hexagonal CsSnAs (space group P6_3mc), temperature: 600, bands: hse06, carriers: holes, doping: 19
functional: AMSET without the carriers' screening of phonons (r2SCAN's bands fitted to HSE06's, with spin-orbit coupling)
AMSET-predicted Seebeck coefficient α at nh = 10¹⁹ cm⁻³ and T = 600 K: 293 μV K⁻¹

tetragonal vanadium(III) oxyfluoride (space group I4/m)
functional: r2SCAN+U
D_calc: 3.52 g cm⁻³
E_hull (compound itself excluded from the hull): 37 meV per atom
measured: VOF (rutile, P42/mnm): density = 4.41 g/cm³ (X-ray density, X-ray cell)